DFT results

crystal	space group	system	method	remark	result
Zn-substituted wurtzite Al₀.₇₅Sc₀.₂₅N, 12.5% on cation sites, with 4.17% of N sites vacant to compensate	-	fully relaxed, single Al₃₀Sc₁₂Zn₆N₄₆ SQS, single domain	r2SCAN+rVV10	not checked against measurements	piezoelectric constant e33 2.33 C/m²; piezoelectric constant e31 -0.58 C/m²; piezoelectric constant e15 -0.24 C/m²; piezoelectric constant e31,f of a clamped film -1.89 C/m²
gas-phase dissociative ionization e⁻ + ZnEt(nPr) → Zn(nPr)⁺ + C2H5 + 2 e⁻	-	-	ωB97M-V//ωB97X-D3(BJ)	not checked against measurements	thermochemical threshold energy at 0 K 9.67 eV
EI fragmentation HfCl₂(OH)₂ + e⁻ → [OH]⁺ + HfCl₂(OH) + 2e⁻ (gas phase)	-	-	CCSD(T)//ωB97X-D3(BJ)	not checked against measurements	thermochemical threshold energy at 0 K 18.68 eV
clean copper (111) surface	-	ordered monolayer of the thiol C2H6S (R-SH → RS* + ½ H2, R = ethyl), Γ = 5.21 molecules nm⁻², 2/cell	r2SCAN+rVV10 on rev-vdW-DF2 geometries	this kind of calculation missed its lab check; without the metal adatoms that real thiolates bind; such changes were mostly too negative	change in work function on coating -1.49 eV
reaction CH3C(CH2)CH2* → tmm* + H* on N-terminated ε-TaN(10-11)	-	tmm: trimethylenemethane	RPBE//rev-vdW-DF2	-	activation barrier from the adsorbed reactant 0.67 eV
InGaZnO₄	No. 10	V(O)–N(O) center, Ga and Zn ordered in rows, charge -1, on the O site with 2 Ga at 1.88 to 2.15 Å and 2 Zn at 1.97 Å and the O site with 2 Ga at 1.90 Å and 2 Zn at 1.99 to 2.34 Å, atom: N with 2 Ga at 1.86 to 1.90 Å and 2 Zn at 1.95 to 2.03 Å, part of the defect	PBEsol ΔSCF on r2SCAN geometries	such values missed their lab check	core-level N 1s binding-energy shift (relative to N on O's site at charge -1) 0.33 eV
pair of neutral He and Te atoms in vacuum	-	pair potential normalized to the Coulomb repulsion of the bare nuclei, lowest electronic state obtained	scalar-relativistic r2SCAN	not checked against measurements	screening function (0.8 Å apart) 0.0309; screening function (0.9 Å apart) 0.0217; screening function (1 Å apart) 0.0151; screening function (1.1 Å apart) 0.0105; screening function (1.2 Å apart) 0.00741; screening function (1.3 Å apart) 0.00534
Ca₃Pd	No. 62	r2SCAN-relaxed structure, c < a < b	PBEsol + Boltzmann transport with a constant mean free path	not checked against measurements	transverse orbital magnetoresistance Δρ/ρ (averaged over three axes, with field times mean free path at 100 T nm) 5.5 %; transverse orbital magnetoresistance Δρ/ρ (averaged over three axes, with field times mean free path at 1000 T nm) 120 %; longitudinal orbital magnetoresistance Δρ/ρ (averaged over three axes, with field times mean free path at 100 T nm) 3.0 %; longitudinal orbital magnetoresistance Δρ/ρ (averaged over three axes, with field times mean free path at 1000 T nm) 44 %